Calculated properties

Pb-substituted rutile TiO$_{2}$ (16-f.u. supercell, 1 Pb_Ti, 1 oxygen vacancy), most stable configuration found, fully relaxed cell, monoclinic Cm, parent rutile axes with a ≤ b, monodomain, constant strain, T = 0 K / r²SCAN+rVV10 with PBEsol's Born charges and ε∞ (remark: this method missed its lab check; the rutile cell is partly reconstructed; the rutile cell can't hold a distortion that may lower it; the cell is polar, so this may be a frozen ferroelectric's response; undoped rutile TiO2 comes out much too soft) / mean static permittivity 138 / static permittivity along a 89.8 / static permittivity along b 89.8 / static permittivity along c 235
amorphous In-Ga-Zn oxide (In:Ga:Zn = 2:1:1), In atom (bonded to 6 O; 3.95 Å from the defect) at an O vacancy holding one H (charge +1; as H on metal; the missing O was bonded to 2 Ga and 1 Zn; nearest metals Ga at 1.8 Å, Zn at 1.9 Å, Ga at 2.6 Å, Ga at 2.7 Å and Ga at 3.7 Å) / HSE06 on r²SCAN geometries (remark: such values missed their lab check, which had only other elements; a learned potential made the glass) / quadrupole coupling C_Q of ¹¹⁵In -139 MHz
electron-induced dipolar dissociation of gaseous FeOCl$_{2}$ into O⁻ and FeCl$_{2}$⁺ / ωB97M-V//ωB97X-D3(BJ) (remark: not checked against measurements; unsure, as CCSD(T) disagrees) / thermochemical threshold energy at 0 K 10.71 eV
MoCl$_{5}$ on unpassivated RuO$_{2}$(110), molecular adsorption, coverage 0.85 nm⁻² / rev-vdW-DF2 (remark: the same calculation in r2SCAN+rVV10 missed its lab check; at best metastable, as a reacted form is lower in r2SCAN+rVV10) / adsorption energy (negative if bound) -2.07 eV
gas-phase reaction SiBr4 + H2S → SiBr3(SH) + HBr / CCSD(T)//PBE0-D3(BJ) (remark: not checked against measurements; the barrier from the reactants' complex may be much higher) / activation enthalpy at 298 K (one step, from separated reactants) 152.9 kJ/mol
O-covered TiN(111) (1 ML O in the sites the next N layer would occupy), 1/3 of the O carrying H, reaction O-H* + Ru(EtCp)2 → O-Ru(EtCp)* + EtCpH (Ru(EtCp)2 = bis(ethylcyclopentadienyl)ruthenium), 0.93 nm² supercell / rev-vdW-DF2//r²SCAN+rVV10 (remark: r2SCAN+rVV10 missed its lab check on barriers; a higher saddle may lie on the way; crowded by its periodic images; the path was followed in a higher electronic state; the saddle covers only part of the step) / activation barrier (from the adsorbed state) 2.18 eV / transition-state energy (relative to the separated reactants) 1.05 eV
freestanding Hf$_{0.5}$Zr$_{0.5}$O$_{2}$ membrane with (011) faces and 7 cation layers, derived from the monoclinic P21/c polymorph, alternating Hf and Zr planes, bare surfaces / r²SCAN+rVV10 (remark: not checked against measurements) / spacing between cation layers 1 and 2 (counted from the face with the higher vacuum level) 2.027 Å / spacing between cation layers 2 and 3 (counted from the face with the higher vacuum level) 1.565 Å / spacing between cation layers 3 and 4 (counted from the face with the higher vacuum level) 2.156 Å / spacing between cation layers 4 and 5 (counted from the face with the higher vacuum level) 1.500 Å / spacing between cation layers 5 and 6 (counted from the face with the higher vacuum level) 2.260 Å / spacing between cation layers 6 and 7 (counted from the face with the higher vacuum level) 1.284 Å
CH$_{2}$CH(C)C(CCH)CHC* dissociation into CH$_{2}$CHC(CCH)CHC* and C* on Ru(10$\bar{1}$5) / harmonic transition-state theory on RPBE//rev-vdW-DF2 / log10 of the forward rate constant in s⁻¹ (200 °C) 11.0 / log10 of the forward rate constant in s⁻¹ (300 °C) 11.4 / log10 of the forward rate constant in s⁻¹ (400 °C) 11.8 / log10 of the backward rate constant in s⁻¹ (300 °C, per site at unit coverages) 0.6
intermetallic RhAl in Pm$\bar{3}$m, cubic, manganese on a rhodium site at an antiphase domain boundary lying on (110), displacement vector 1/2[1$\bar{1}$1], after lateral displacement from the ideal structure / r2SCAN meta-GGA / magnetic moment of Mn (on the site nearest the fault plane) 3.60 μB / magnetic moment of Mn (far from the fault) 2.71 μB
electron-induced dipolar dissociation of gaseous C$_{2}$H$_{5}$ into H⁻ and C$_{2}$H$_{4}$⁺, parent molecule: ethyl radical / CCSD(T)//ωB97X-D3(BJ) (remark: not checked against measurements) / thermochemical threshold energy at 0 K 11.24 eV
an adlayer of NH3 on Cu(111), 0.9 nm² cell / optB88-vdW//rev-vdW-DF2 (remark: at best metastable in rev-vdW-DF2) / mean adsorption energy per adsorbate (negative if bound) (5.5 per nm²) -0.39 eV
(110) surface of silicon with every outermost atom terminated by a single hydrogen atom, etch step (*Si)(*SiH)2SiH + HF(g) + H2O(g) → (*Si)(*SiH)2SiF + H2(g) + H2O(g) (HF replacing H, with H2O as the proton's relay), 1.25 nm² surface cell / transition-state theory on rev-vdW-DF2//r²SCAN+rVV10 (remark: r2SCAN+rVV10 missed its lab check on barriers) / log10 of the rate constant of crossing the barrier in s⁻¹ (from the adsorbed state, 25 °C) -8.1 / log10 of the rate constant of crossing the barrier in s⁻¹ (from the adsorbed state, 250 °C) -0.4 / log10 of the rate constant of crossing the barrier in s⁻¹ (from the adsorbed state, 600 °C) 3.6
free pair of neutral oxygen and magnesium atoms, lowest unrestricted SCF solution located / scalar-relativistic r²SCAN / expectation value of S² (1.3 Å apart) 0.46 / expectation value of S² (1.4 Å apart) 0.40 / expectation value of S² (1.5 Å apart) 0.39
Ni(CH$_{3}$CH(CH$_{3}$)NCHCNCH(CH$_{3}$)CH$_{3}$)* → Ni* + CH$_{3}$CH(CH$_{3}$)NCHCNCH(CH$_{3}$)CH$_{3}$* on the Si-terminated NiSi$_{2}$(111) surface / harmonic transition-state theory on r²SCAN+rVV10//rev-vdW-DF2 (remark: the same calculation in rev-vdW-DF2 missed its lab check on barriers; no saddle, as the path falls straight to the products) / log10 of the forward rate constant in s⁻¹ (200 °C) 7.5 / log10 of the forward rate constant in s⁻¹ (300 °C) 8.3 / log10 of the forward rate constant in s⁻¹ (400 °C) 8.8 / log10 of the backward rate constant in s⁻¹ (300 °C, per site at unit coverages) 5.3
CaCu5-type YCu5 in P6/mmm / HSE06 hybrid DFT (remark: not checked against measurements) / Fermi surface area summed over both spins 31.5 Å⁻² / mean Fermi velocity 8.76 ×10⁵ m/s / density of states at the Fermi level 0.346 states/(eV atom)
Ta in Im$\bar{3}$m, cubic, under uniaxial tension along [110], all other stress components relaxed / r2SCAN meta-GGA (remark: past the first instability in r2SCAN) / volume change (at 40% tensile strain) 22.4 %
amorphous InZnO_x (In/Zn = 1/2), Zn atom (bonded to 4 O; to 5 O without the defect; 3.48 Å from the defect) at an O vacancy (charge 0; the missing O was bonded to 2 In and 2 Zn; nearest metals Zn at 1.7 Å, In at 1.8 Å, In at 2.1 Å, Zn at 2.9 Å and Zn at 3.5 Å) / LAK on r²SCAN geometries (remark: such values missed their lab check; a learned potential made the glass; it may ionize in a larger cell) / quadrupole coupling C_Q of ⁶⁷Zn -17.8 MHz
InGaZnO$_{4}$ with an amorphous structure, O atom (bonded to 2 In, 1 Ga and 1 Zn; 3.87 Å from the defect) at interstitial H (charge -1; as a hydroxyl; nearest metals Ga at 2.4 Å, In at 2.6 Å, Ga at 2.7 Å, Zn at 2.8 Å and In at 3.3 Å) / HSE06 on r²SCAN geometries (remark: such values missed their lab check; a learned potential made the glass; it may ionize in a larger cell; metals trap two of the electrons, and in HSE06 such forms are almost never as stable as charge +1; the sign means little, as η is near 1) / quadrupole coupling C_Q of ¹⁷O 2.12 MHz
SiBr2Cl adsorbed on Si-terminated hexagonal MoSi2(10-11) / RPBE//rev-vdW-DF2 (remark: the same calculation in rev-vdW-DF2 missed its lab check; the surface itself rearranges) / formation energy (against HCl(g), SiH4(g), HBr(g) and H2(g)) -1.75 eV
ScF$_{3}$(100) surface at a six-coordinate site, reaction Sc(acac)* + F* + Hacac(g) → Sc(acac)2* + HF(g) at a top Sc atom (originally bonded to 6 F), 1.62 nm² surface cell / rev-vdW-DF2//r²SCAN+rVV10 (remark: not checked against measurements; a state may be metastable; crowded by its periodic images) / reaction energy of the ligand's uptake 0.24 eV
Si(001) surface with a 2×1 surface unit cell and Cl termination, reaction Ge2H6(g) + Cl* → GeH3* + GeH3Cl(g) (exchange with a surface group; the two bonds swap partners) at a surface Ge atom next to Ge, 2.36 nm² surface cell / ωB97M-V//r²SCAN+rVV10 (remark: not checked against measurements) / adsorption energy before reaction (negative if bound) -0.27 eV / reaction energy (from the separated reactants to the separated products) -0.39 eV / reaction energy (from the separated reactants to the adsorbed products, before desorption) -0.49 eV
In-Ga-Zn oxide (amorphous, 10:1:1 metal atomic ratio), In atom (with a share of the trapped electrons; neighbours O at 2.14, 2.18, 2.39 and 2.49 Å; nearest metal In at 3.20 Å; 1.79 Å from the defect) at an O vacancy (charge 0; the missing O was bonded to 3 In; nearest metals In at 1.8 Å, In at 1.8 Å, In at 3.0 Å, In at 3.2 Å and In at 3.5 Å) / r2SCAN meta-GGA (remark: such values missed their lab check, which had only other elements; a learned potential made the glass; the sign means little, as η is near 1) / quadrupole coupling C_Q of ¹¹⁵In -234 MHz / field-gradient asymmetry η 0.99
Hf(NEt2)4 adsorbed on amorphous HfO2 with 6.7 OH per nm², coverage 0.42 per nm², reacted: HfC16H41N4 (with H from the surface, on O) / ωB97M-V//r²SCAN+rVV10 (remark: not checked against measurements; one small patch, and a learned potential made the glass; other products may be lower) / reactive adsorption energy from the gas (negative if exothermic) -2.28 eV
aluminum nitride (AlN) in P6$_{3}$mc, hexagonal, ordered alloy with iron at a site fraction x = 1/8 on the aluminum sublattice, hexagonal wurtzite, P3m1-symmetric Al$_{7}$FeN$_{8}$ cell with no net charge, stretched along [0001], free of lateral and shear stress / DFT (PBEsol) / true tensile stress (at 15% tensile strain) 39.4 GPa / true tensile stress (at 16.6% tensile strain) 40.1 GPa / true tensile stress (at 17.5% tensile strain) 39.7 GPa / true tensile stress (at 18.8% tensile strain) 38.8 GPa / true tensile stress (at 20% tensile strain) 36.2 GPa